At the binary-encounter-Bethe (BEB) theory on G0W0 levels//ωB97X-D3(BJ) level, gaseous IrOBr (name: bromooxoiridium) (remark: not checked against measurements) shows a total electron-impact ionization cross section at 70 eV of 11.4 Å², a total electron-impact ionization cross section at 100 eV of 11.1 Å², a total electron-impact ionization cross section at 200 eV of 8.90 Å², a total electron-impact ionization cross section at 500 eV of 5.29 Å² and a total electron-impact ionization cross section at 1000 eV of 3.23 Å². At the binary-encounter-Bethe (BEB) theory on G0W0 levels//ωB97X-D3(BJ) level, gaseous PH2(SiMe3) (name: (trimethylsilyl)phosphine) (remark: not checked against measurements) shows a total electron-impact ionization cross section at 70 eV of 18.0 Å², a total electron-impact ionization cross section at 100 eV of 17.0 Å², a total electron-impact ionization cross section at 200 eV of 12.8 Å², a total electron-impact ionization cross section at 500 eV of 7.26 Å² and a total electron-impact ionization cross section at 1000 eV of 4.33 Å². According to binary-encounter-Bethe (BEB) theory on G0W0 levels//ωB97X-D3(BJ), gaseous InMe3(OMe2) (name: (dimethyl ether)trimethylindium) (remark: not checked against measurements) has a total electron-impact ionization cross section at 70 eV of 22.8 Å², a total electron-impact ionization cross section at 100 eV of 22.3 Å², a total electron-impact ionization cross section at 200 eV of 17.9 Å², a total electron-impact ionization cross section at 500 eV of 10.6 Å² and a total electron-impact ionization cross section at 1000 eV of 6.51 Å². According to binary-encounter-Bethe (BEB) theory on G0W0 levels//ωB97X-D3(BJ), gaseous Ru(allyl)Cl(CO)3 (name: (allyl)tricarbonylchlororuthenium) (remark: not checked against measurements) has a total electron-impact ionization cross section at 70 eV of 26.1 Å², a total electron-impact ionization cross section at 100 eV of 25.7 Å², a total electron-impact ionization cross section at 200 eV of 21.0 Å², a total electron-impact ionization cross section at 500 eV of 12.6 Å² and a total electron-impact ionization cross section at 1000 eV of 7.70 Å².